Calculated properties

[r²SCAN] CdSnBi (R-3m): E_f = 0.06 eV/atom